LiSrBi [P-6m2] was studied in DFT-HSE06, where its net spin moment equals 0.00 μB/atom.
Within r2SCAN+rVV10, the cesium copper cadmium sulfide CsCuCdS2 [C222_1, #20] is found to have a net spin moment of 0.00 μB/atom.
Within rev-vdW-DF2, the strontium bismuth aluminum oxide Sr2BiAlO6 [R-3, #148] is found to have a net spin moment of 0.00 μB/atom.
HgCdI4 [Pban] was studied in vdW-DF-cx, where its net spin moment equals 0.00 μB/atom.